## Hf<sub>4</sub>NbAl<sub>3</sub> (space group P4/mmm)
r2SCAN results
modulus of the niobium nuclear quadrupole coupling e²Qq/h: 15.7 MHz
highest NQR transition frequency for Nb: 2.61 MHz

## BaCaLa<sub>2</sub>Te<sub>4</sub> (space group P2/m)
r²SCAN+rVV10 results
modulus of the calcium nuclear quadrupole coupling e²Qq/h: 0.108 MHz
highest NQR transition frequency for Ca: 0.021 MHz

## C<sub>18</sub>H<sub>32</sub>Cl<sub>2</sub>N<sub>2</sub>O<sub>4</sub> (space group P-1)
r²SCAN+rVV10 results
modulus of the chlorine nuclear quadrupole coupling e²Qq/h: 68.7 MHz
highest NQR transition frequency for Cl: 34.4 MHz

## Ra<sub>2</sub>TaMoO<sub>6</sub> (space group Fm-3m)
r²SCAN+U results
modulus of the oxygen nuclear quadrupole coupling e²Qq/h: 2.56 MHz
highest NQR transition frequency for O: 0.767 MHz

## CsScGeTe<sub>3</sub> (space group P2<sub>1</sub>/m)
r²SCAN+rVV10 results
modulus of the scandium nuclear quadrupole coupling e²Qq/h: 3.69 MHz
highest NQR transition frequency for Sc: 0.745 MHz
electric field gradient (EFG) V<sub>zz</sub> at germanium nuclei: -6.21 ×10²¹ V/m²
germanium electric field gradient (EFG) asymmetry parameter: 0.43
modulus of the germanium nuclear quadrupole coupling e²Qq/h: 29.4 MHz
highest NQR transition frequency for Ge: 4.83 MHz

## Ru2NbSn (space group I4/mmm)
r2SCAN results
modulus of the niobium nuclear quadrupole coupling e²Qq/h: 4.84 MHz
highest NQR transition frequency for Nb: 0.807 MHz
electric field gradient (EFG) V<sub>zz</sub> at tin nuclei: 2.24 ×10²¹ V/m²
tin electric field gradient (EFG) asymmetry parameter: 0.00

## Rb<sub>2</sub>LiRhH<sub>6</sub> (space group P-3m1)
r2SCAN results
modulus of the lithium nuclear quadrupole coupling e²Qq/h: 0.302 MHz
highest NQR transition frequency for Li: 0.151 MHz
electric field gradient (EFG) V<sub>zz</sub> at rhodium nuclei: 0.99 ×10²¹ V/m²
rhodium electric field gradient (EFG) asymmetry parameter: 0.00
electric field gradient (EFG) V<sub>zz</sub> at hydrogen nuclei: 0.98 ×10²¹ V/m²
hydrogen electric field gradient (EFG) asymmetry parameter: 0.15

## RbGdMgTe<sub>3</sub> (space group Cmcm)
r²SCAN+rVV10 results
modulus of the gadolinium nuclear quadrupole coupling e²Qq/h: 213 MHz
highest NQR transition frequency for Gd: 107 MHz
electric field gradient (EFG) V<sub>zz</sub> at magnesium nuclei: -0.87 ×10²¹ V/m²
magnesium electric field gradient (EFG) asymmetry parameter: 0.20
modulus of the magnesium nuclear quadrupole coupling e²Qq/h: 4.18 MHz
highest NQR transition frequency for Mg: 1.24 MHz

## La<sub>2</sub>Ru<sub>3</sub>Si (space group R-3m)
r2SCAN results
modulus of the ruthenium nuclear quadrupole coupling e²Qq/h: 116 MHz
highest NQR transition frequency for Ru: 31.9 MHz
electric field gradient (EFG) V<sub>zz</sub> at silicon nuclei: -2.90 ×10²¹ V/m²
silicon electric field gradient (EFG) asymmetry parameter: 0.00

## LaPd<sub>5</sub>Ge<sub>2</sub> (space group Immm)
r2SCAN results
modulus of the germanium nuclear quadrupole coupling e²Qq/h: 38.3 MHz
highest NQR transition frequency for Ge: 6.33 MHz

## CaZnSnF<sub>6</sub> (space group P312)
r2SCAN results
modulus of the zinc nuclear quadrupole coupling e²Qq/h: 2.13 MHz
highest NQR transition frequency for Zn: 0.640 MHz
electric field gradient (EFG) V<sub>zz</sub> at tin nuclei: -0.167 ×10²¹ V/m²
tin electric field gradient (EFG) asymmetry parameter: 0.00
electric field gradient (EFG) V<sub>zz</sub> at fluorine nuclei: 6.00 ×10²¹ V/m²
fluorine electric field gradient (EFG) asymmetry parameter: 0.64

## Cu2MnHfS4 (space group I-42m)
r2SCAN results
modulus of the manganese nuclear quadrupole coupling e²Qq/h: 6.53 MHz
highest NQR transition frequency for Mn: 1.96 MHz
electric field gradient (EFG) V<sub>zz</sub> at hafnium nuclei: 0.102 ×10²¹ V/m²
hafnium electric field gradient (EFG) asymmetry parameter: 0.09
modulus of the hafnium nuclear quadrupole coupling e²Qq/h: 8.32 MHz
highest NQR transition frequency for Hf: 1.78 MHz

## CsBiCdCl<sub>6</sub> (space group P312)
r²SCAN+rVV10 results
modulus of the chlorine nuclear quadrupole coupling e²Qq/h: 16.0 MHz
highest NQR transition frequency for Cl: 8.62 MHz

## C<sub>16</sub>H<sub>14</sub>ClNO (space group P2<sub>1</sub>)
r²SCAN+rVV10 results
modulus of the nitrogen nuclear quadrupole coupling e²Qq/h: 6.76 MHz
highest NQR transition frequency for N: 6.24 MHz
electric field gradient (EFG) V<sub>zz</sub> at chlorine nuclei: 34.4 ×10²¹ V/m²
chlorine electric field gradient (EFG) asymmetry parameter: 0.14
modulus of the chlorine nuclear quadrupole coupling e²Qq/h: 67.9 MHz
highest NQR transition frequency for Cl: 34.1 MHz

## Sr<sub>2</sub>LaBiO<sub>6</sub> (space group R-3)
r2SCAN results
modulus of the lanthanum nuclear quadrupole coupling e²Qq/h: 56.8 MHz
highest NQR transition frequency for La: 12.2 MHz
electric field gradient (EFG) V<sub>zz</sub> at bismuth nuclei: -3.71 ×10²¹ V/m²
bismuth electric field gradient (EFG) asymmetry parameter: 0.00
modulus of the bismuth nuclear quadrupole coupling e²Qq/h: 37.9 MHz
highest NQR transition frequency for Bi: 6.31 MHz

## Tl<sub>3</sub>BaMn<sub>2</sub>F<sub>9</sub> (space group P-3m1)
r²SCAN+U results
modulus of the manganese nuclear quadrupole coupling e²Qq/h: 9.91 MHz
highest NQR transition frequency for Mn: 2.97 MHz

## ZrIr<sub>2</sub>Pd (space group P4/mmm)
r2SCAN results
modulus of the palladium nuclear quadrupole coupling e²Qq/h: 40.3 MHz
highest NQR transition frequency for Pd: 12.1 MHz

## Sc<sub>6</sub>GeSb<sub>2</sub>Se<sub>3</sub> (space group C2/m)
r2SCAN results
modulus of the antimony nuclear quadrupole coupling e²Qq/h: 9.43 MHz
highest NQR transition frequency for Sb: 2.83 MHz

## KSr<sub>3</sub>(CO<sub>3</sub>)<sub>4</sub> (space group R32)
r2SCAN results
modulus of the strontium nuclear quadrupole coupling e²Qq/h: 20.8 MHz
highest NQR transition frequency for Sr: 3.46 MHz

## VFe<sub>6</sub>Ge (space group P4/mmm)
r2SCAN results
modulus of the germanium nuclear quadrupole coupling e²Qq/h: 3.37 MHz
highest NQR transition frequency for Ge: 0.562 MHz

## monoclinic Sr<sub>2</sub>ZnWO<sub>6</sub>
r2SCAN results
modulus of the zinc nuclear quadrupole coupling e²Qq/h: 0.999 MHz
highest NQR transition frequency for Zn: 0.298 MHz
electric field gradient (EFG) V<sub>zz</sub> at tungsten nuclei: 1.43 ×10²¹ V/m²
tungsten electric field gradient (EFG) asymmetry parameter: 0.65

## C<sub>13</sub>H<sub>13</sub>CuKN<sub>2</sub>O<sub>3</sub>S (space group P-1)
r²SCAN+rVV10 results
modulus of the copper nuclear quadrupole coupling e²Qq/h: 28.2 MHz
highest NQR transition frequency for Cu: 15.5 MHz
electric field gradient (EFG) V<sub>zz</sub> at sulfur nuclei: 19.6 ×10²¹ V/m²
sulfur electric field gradient (EFG) asymmetry parameter: 0.04
modulus of the sulfur nuclear quadrupole coupling e²Qq/h: 32.9 MHz
highest NQR transition frequency for S: 16.5 MHz

## Ca<sub>2</sub>ZnOsO<sub>6</sub> (space group P2<sub>1</sub>/c)
r2SCAN results
modulus of the zinc nuclear quadrupole coupling e²Qq/h: 5.16 MHz
highest NQR transition frequency for Zn: 1.47 MHz

## C<sub>8</sub>H<sub>16</sub>Cl<sub>2</sub>CuHg<sub>2</sub>N<sub>8</sub> (space group P-1)
r²SCAN+rVV10 results
modulus of the chlorine nuclear quadrupole coupling e²Qq/h: 10.8 MHz
highest NQR transition frequency for Cl: 5.61 MHz

## CsRbPtS2 (space group Imm2)
r²SCAN+rVV10 results
modulus of the rubidium nuclear quadrupole coupling e²Qq/h: 13.6 MHz
highest NQR transition frequency for Rb: 7.77 MHz
electric field gradient (EFG) V<sub>zz</sub> at sulfur nuclei: -10.9 ×10²¹ V/m²
sulfur electric field gradient (EFG) asymmetry parameter: 0.60
modulus of the sulfur nuclear quadrupole coupling e²Qq/h: 18.4 MHz
highest NQR transition frequency for S: 9.72 MHz

## Tl<sub>3</sub>Mg<sub>2</sub>ZnF<sub>9</sub> (space group P-3m1)
r2SCAN results
modulus of the zinc nuclear quadrupole coupling e²Qq/h: 0.295 MHz
highest NQR transition frequency for Zn: 0.089 MHz

## TiVMo<sub>14</sub> (space group Cmmm)
r2SCAN results
modulus of the vanadium nuclear quadrupole coupling e²Qq/h: 0.545 MHz
highest NQR transition frequency for V: 0.107 MHz

## Pd<sub>8</sub>CuSb<sub>2</sub> (space group Immm)
r2SCAN results
modulus of the antimony nuclear quadrupole coupling e²Qq/h: 35.7 MHz
highest NQR transition frequency for Sb: 10.2 MHz

## RbNa<sub>2</sub>LiF<sub>4</sub> (space group Cmcm)
r2SCAN results
modulus of the sodium nuclear quadrupole coupling e²Qq/h: 0.804 MHz
highest NQR transition frequency for Na: 0.403 MHz
electric field gradient (EFG) V<sub>zz</sub> at lithium nuclei: 0.118 ×10²¹ V/m²
lithium electric field gradient (EFG) asymmetry parameter: 0.31
modulus of the lithium nuclear quadrupole coupling e²Qq/h: 0.115 MHz
highest NQR transition frequency for Li: 0.058 MHz

## LaCu3Te3 (space group R-3)
r²SCAN+rVV10 results
modulus of the copper nuclear quadrupole coupling e²Qq/h: 4.53 MHz
highest NQR transition frequency for Cu: 2.29 MHz
electric field gradient (EFG) V<sub>zz</sub> at tellurium nuclei: 4.44 ×10²¹ V/m²
tellurium electric field gradient (EFG) asymmetry parameter: 0.90

## K2La2Ti3O10 (space group I4/mmm)
r2SCAN results
modulus of the lanthanum nuclear quadrupole coupling e²Qq/h: 9.56 MHz
highest NQR transition frequency for La: 2.05 MHz

## KLi2(OH)3 (space group P21/m)
r²SCAN+rVV10 results
modulus of the lithium nuclear quadrupole coupling e²Qq/h: 0.100 MHz
highest NQR transition frequency for Li: 0.057 MHz